free-standing (100) slab of tetragonal (P42/nmc) ZrO2 with 8 cation layers, indexed in a 3.6 × 3.6 × 5.2 Å basis, double-sided HCl adsorption, 3 per side per 37 Å² cell by r2SCAN+rVV10 (remark: not checked against measurements; some molecules are loosely bound and turn easily; sensitive to the arrangement of H; the k-mesh can miss a band edge) -> ionization energy averaged over both surfaces 7.88 eV, depth of the conduction band minimum below the vacuum level, averaged over both faces 3.85 eV, computed band-gap energy (counting any surface states) 4.03 eV
a free-standing (011) film of 6 cation layers cut from monoclinic (P21/c) HfO2, bare by one-shot HSE06 on r2SCAN+rVV10 orbitals and geometries (remark: not checked against measurements; the k-mesh can miss a band edge) -> ionization energy averaged over both surfaces 7.09 eV, depth of the conduction band minimum below the vacuum level, averaged over both faces 1.63 eV, computed band-gap energy (counting any surface states) 5.46 eV
a free-standing (001) film of 6 cation layers cut from monoclinic (P21/c) Hf0.5Zr0.5O2, Hf and Zr in alternate planes, at +3% biaxial strain, bare by one-shot HSE06 on r2SCAN+rVV10 orbitals and geometries (remark: this method missed its lab check; the k-mesh can miss a band edge) -> depth of the bulk valence band maximum below the average of the two surface vacuum levels 8.20 eV